DFT results

At the HSE level, the (100) facet of Pt4Ni5 [I4/mmm, no. 139] (3.9 Å film) shows a computed E_gap of 0.00 eV.
According to HSE, Al4SnGeTe2 [I-4, no. 82] has a computed E_gap of 1.53 eV.
At the HISS level, the (100) facet of TiTa5 [P21/m, no. 11] (10.7 Å film) shows a computed E_gap of 0.00 eV.
According to HSE, the (100) facet of Pd5Sn [C2/m, no. 12] (12.4 Å film) has a computed E_gap of 0.00 eV.
At the HSE level, the (110) facet of PbSn2S2Se [Cmc21, no. 36] (5.7 Å film) shows a computed E_gap of 2.33 eV.
According to HSE, the (100) surface of MgGa2SiN4 [I-42m] (9.1 Å film) has a computed E_gap of 0.99 eV.
At the BEEF-vdW level, Mn2Cr3WB8 [C2, no. 5] shows a computed E_gap of 0.00 eV.
According to HSE12s+SOC, the (001) surface of InGaAl2O6 [C2/c] (5.2 Å film) has a computed E_gap of 3.33 eV.
At the HISS level, the (100) facet of Hg3Zn2Te5 [C2, no. 5] (10.0 Å film) shows a computed E_gap of 2.26 eV.
At the r²SCAN level, Al5InPAs5 [R3] shows a computed E_gap of 1.97 eV.
At the HSE06+D3(BJ) level, a sheet of La2SeSTe4 [Amm2] (2 layers) shows a computed E_gap of 0.00 eV.
At the GGA-PBEsol level, the (110) facet of Pd4NiIn5 [P4/mmm, no. 123] (4.5 Å film) shows a computed E_gap of 0.00 eV.
According to HSE, Mg7PbS4Se2Te2 [I4mm, no. 107] has a computed E_gap of 1.18 eV.
According to GGA-PBEsol, MgCo4Ge6 [I-42m] has a computed E_gap of 0.00 eV.
According to LDA, platinum monoboride (PtB) [P-3m1, no. 164] has a computed E_gap of 0.00 eV.
At the HSEsol level, Cs2Li3At5 [C2/m, no. 12] shows a computed E_gap of 3.60 eV.